First-principles data

Calculations on orthorhombic Sc6Rh5Pd in Immm with r²SCAN yield a nearest neighbours (Sc–Rh) of 2.77 Å and a nearest neighbours (Sc–Pd) of 2.81 Å.

Calculations on monoclinic CaSb2F12 in C2 with r2SCAN+rVV10 yield an elastic constant (C46) of -4.6 GPa.

With r²SCAN, we obtain for Cu2IrO6 in Pnnm an absorption of a small sphere in water (400 to 700 nm) of 30 μm²/μm³ and an absorption of a small sphere in water (700 to 1350 nm) of 5.8 μm²/μm³.

Calculations on CdZnS2 in Pmc21 with r²SCAN yield a gap slope with pressure of 43.6 meV/GPa, a calculated gap slope with log volume of -2.97 eV, a calculated least direct gap slope with log volume of -2.97 eV and a hydrostatic bulk modulus of 68.1 GPa. Experiment gives Cd0.5Zn0.5S (alloy) a pressure slope of the gap of 53 meV/GPa.

With r2SCAN+rVV10, we obtain for orthorhombic ZrP2S6 in Fdd2 (remark: elastically unstable) a density of 2.41 g/cm³.

Calculations on Fe3B7O13F in R3c with r2SCAN+U yield an elastic constant (C11) of 282 GPa, an elastic constant (C12) of 124 GPa, an elastic constant (C13) of 81.1 GPa, an elastic constant (C33) of 222 GPa, an elastic constant (C44) of 84.0 GPa and an elastic constant (C14) of -18.7 GPa.

With r²SCAN, we obtain for Fe2RhAl3 in P4/mmm an interband ε2 (3 eV) of 11 and an interband ε2 (5 eV) of 8.3.

With r²SCAN, we obtain for BaSr5Au4 in C2/m a width of hyperbolic range of 0.00 eV and a mean interband ε2 from 800 to 2500 nm of 34.

Calculations on Aurivillius-phase Bi2W2O9 in Pbcn with r²SCAN yield an elastic constant (C11) of 140 GPa, an elastic constant (C12) of 56.4 GPa, an elastic constant (C13) of 26.0 GPa, an elastic constant (C22) of 151 GPa, an elastic constant (C23) of 18.4 GPa and an elastic constant (C33) of 129 GPa.

With r²SCAN, we obtain for rhombohedral Hf2Cr3Al in R-3m a quadrupole coupling size (Cr) of 6.94 MHz, a highest NQR line (Cr) of 3.66 MHz, a field gradient Vzz (Al) of -1.23 ×10²¹ V/m², a field gradient's asymmetry (Al) of 0.42, a quadrupole coupling size (Al) of 4.38 MHz and a highest NQR line (Al) of 1.27 MHz.

Calculations on orthorhombic YZrCo8B2 in Cmmm with r²SCAN yield a plasma frequency of 1.99 eV, a rms Fermi velocity of 1.57 ×10⁵ m/s, a resistivity times mean free path of 21.4 ×10⁻¹⁶ Ω m², a lowest plasma frequency of 1.83 eV, a highest plasma frequency of 2.20 eV and a resistivity times mean free path along best axis of 17.3 ×10⁻¹⁶ Ω m².

With r²SCAN, we obtain for tetragonal MnGaSn in I4/mmm a states at the Fermi level of 0.45 per eV per atom.

With r2SCAN+U, we obtain for Li4V3(CO3)6 in P-1 a volume of 9.8 Å³ per atom.

With r²SCAN, we obtain for tetragonal U6Co in I4/mcm a nearest neighbours (U–U) of 2.56 Å and a nearest neighbours (Co–Co) of 2.59 Å.

With r²SCAN, we obtain for cubic Nb3Al2N in P4_132 a colour CIELAB (L*) of 77, a colour CIELAB (a*) of 3, a colour CIELAB (b*) of 4 and a colour CIELAB (C*) of 5.

With r²SCAN, we obtain for orthorhombic MoCr2Ga in Ama2 a states at the Fermi level of 0.47 per eV per atom.

With HSE, we obtain for triclinic C16H12Br2CuN4 in P-1 a calculated least direct gap of 2.80 eV.

Calculations on tetragonal Sr2MnO3S in P4/nmm with r²SCAN yield a states at the Fermi level of 0.14 per eV per atom.

Calculations on tetragonal Ti2WGe2 in P4/mbm with r²SCAN yield an interband ε2 (0.5 eV) of 70, an interband ε2 (0.75 eV) of 46, an interband ε2 (1 eV) of 42, an interband ε2 (1.25 eV) of 34, an interband ε2 (1.5 eV) of 24 and an interband ε2 (2 eV) of 17.

With HSE, we obtain for Sr2InIrO6 double perovskite a calculated band gap of 1.46 eV.

With r²SCAN, we obtain for orthorhombic La2RuAu in Amm2 an elastic constant (C44) of 26.1 GPa, an elastic constant (C55) of 21.5 GPa and an elastic constant (C66) of 25.7 GPa.

Calculations on tetragonal V2RhGa in I4/mmm with r²SCAN yield a mean interband ε2 from 800 to 2500 nm of 42.

With r2SCAN+U, we obtain for monoclinic CoInF5 in C2/c an elastic constant (C46) of -5.8 GPa.

With r²SCAN, we obtain for Cu3Ti8S16 in C2/m a resistivity times mean free path along worst axis of 69.4 ×10⁻¹⁶ Ω m².

Calculations on orthorhombic Pd8AuGa2 in Immm with r²SCAN yield a calculated band gap with spin-orbit coupling of 0.00 eV.

With r2SCAN+rVV10, we obtain for NaSrPS4 in P21/m an energy above hull of 11 meV/atom, a cohesive energy of 3.99 eV/atom and a density of 2.66 g/cm³.

With r²SCAN, we obtain for ScZrMnSi2 in C2/m a field gradient Vzz (Sc) of -0.72 ×10²¹ V/m², a field gradient's asymmetry (Sc) of 0.26, a quadrupole coupling size (Sc) of 3.83 MHz, a highest NQR line (Sc) of 0.816 MHz, a field gradient Vzz (Zr) of -4.11 ×10²¹ V/m² and a field gradient's asymmetry (Zr) of 0.31.

With r2SCAN+rVV10, we obtain for tetragonal CdGaAlTe4 in I-4 a nearest neighbours (Al–Te) of 2.63 Å, a nearest neighbours (Ga–Te) of 2.63 Å and a nearest neighbours (Cd–Te) of 2.83 Å.

With r²SCAN, we obtain for monoclinic Ca3Rh4Sn2 in C2/m an absorption of a small sphere in water (400 to 700 nm) of 19 μm²/μm³ and an absorption of a small sphere in water (700 to 1350 nm) of 5.7 μm²/μm³.

Calculations on tetragonal ScPd2Au in P4/mmm with r²SCAN yield a quadrupole coupling size (Pd) of 130 MHz and a highest NQR line (Pd) of 39.0 MHz.

With r²SCAN, we obtain for tetragonal MgAgGa2 in P4/mmm a resistivity times mean free path along worst axis of 9.64 ×10⁻¹⁶ Ω m².

With r2SCAN+rVV10, we obtain for monoclinic RbAgBiCl6 in C2 a mean Bader basin volume (Rb) of 29.1 Å³, a mean Bader basin volume (Ag) of 17.1 Å³, a mean Bader basin volume (Bi) of 20.6 Å³ and a mean Bader basin volume (Cl) of 34.6 Å³.